First-principles data

TiZr2S3Se3 (#156), on the lattice of HfZr2S3Se3 by HSEsol => calculated lowest direct bandgap 1.054 eV
Ir2InGe (P4/mmm) by MACE-MPA-0 (machine-learned potential) => E_f -0.1 eV per atom
Cs2TiBr6 (#225), on the lattice of Cs2ZrBr6 by DFT (r2SCAN) => static relative permittivity 7
TiAlGe (#189) by DFT (PBEsol) => average DOS within approximately ±0.2 eV of the Fermi level 0.816 states/eV per atom, spin polarization ratio near the Fermi energy 3.73 %, Voigt–Reuss–Hill shear modulus 27.97 GPa, VRH Young's modulus 77.91 GPa, elastic tensor component C11 163.2 GPa, elastic tensor component C12 132.2 GPa
CuPt4 (#69) by DFT (r2SCAN) => atomic volume 15 Å³ per atom
WSn3S3Se5 (P3m1) by r²SCAN+rVV10 => E_f -0.4 eV per atom
SnHg2MgTe4 (#82) by MACE-MPA-0 (machine-learned potential) => lowest zone-centre optic mode frequency (negative when imaginary) 14.89 cm^-1
pyrite-type ZnSe2 by DFT (PBEsol) (remark: without LO-TO splitting) => maximum zone-center phonon frequency (no LO-TO splitting) 263 cm^-1
SnF4 (I-43m) by RS-DDH => calculated VBM–CBM gap 7.6 eV
SrSeF6 (#12) by PET-MAD-S 1.6 (machine-learned potential) (remark: doubtful: it relaxed to a cell whose proportions differ from the given one's by over 8%) => lowest zone-centre optic mode frequency (negative when imaginary) -49.16 cm^-1
HgPb2Br4 (#12) by DFT (r2SCAN) => average electron effective mass 0.27 m₀
ZrW2B2 (I4/mmm) by DFT (PBEsol) => atomic volume 13 Å³ per atom
V2NiSi2 (#71), on the lattice of Nb2NiSi2 by optPBE-vdW => average DOS within approximately ±0.2 eV of the Fermi level 0.631 states/eV per atom
MgCu2Zn2O5 (#160) by DFT (r2SCAN) => atomic volume 12 Å³ per atom
Nb3WO6 (#146) by DFT (LDA) (remark: doubtful: it includes the strain energy of another functional's geometry) => E_f -2.4 eV per atom
Hf2N2S (P-3m1), +0.75% uniaxial strain along [0001] by DFT (r2SCAN) => length of lattice vector a 3.563 angstrom, c-axis lattice parameter 6.448 angstrom, density 9.767 g/cc, nearest-neighbor distance averaged over all atoms 2.246 angstrom, shortest S nearest-neighbour distance 2.811 angstrom, longest center-to-vertex distance in the S coordination polyhedron 3.133 angstrom
W2AuPd3 (#25) by DFT (r2SCAN) => average DOS within approximately ±0.2 eV of the Fermi level 0.508 states/eV per atom
FrCsPb2F6 (#225) by DFT (PBEsol) => E_f -2.5 eV per atom
In7As2Sb5 (#160) by DFT (LDA) (remark: doubtful: it includes the strain energy of another functional's geometry) => E_f -0.1 eV per atom
TaNb3C3 (#160) by DFT (PBEsol) => bulk modulus B 278 GPa
ZrPdSi (#189) by DFT (PBEsol) => lowest zone-centre optic mode frequency (negative when imaginary) 97.40 cm^-1
BaMgCd (P-6m2) by DFT (PBEsol) => elastic-constant Debye temperature T_D 158.6 K
NbSi4C5 (P3m1) by hybrid DFT (HSE06) => average DOS within approximately ±0.2 eV of the Fermi level 0.244 states/eV per atom
NaSbO2 (#15) by TPSS (remark: doubtful: it includes the strain energy of another functional's geometry) => E_f -1.6 eV per atom